{"compound": "NaFeO2", "space_group": "P2/c", "method": "HSE06", "calculated bandgap [eV]": 3.05}
{"compound": "Ge4Si5C3", "space_group": "P3m1", "method": "HSE06", "calculated bandgap [eV]": 0.00}
{"compound": "Sn5Ge3O8", "space_group": "P4mm", "system": "+1.5% biaxial strain in the (001) plane", "method": "r2SCAN+rVV10", "calculated bandgap [eV]": 0.47}
{"compound": "BaZnSb2", "space_group": "P4/nmm", "system": "under biaxial strain of +2.4% in the (001) plane, other dimensions fixed", "method": "HSE06", "calculated bandgap [eV]": 0.00}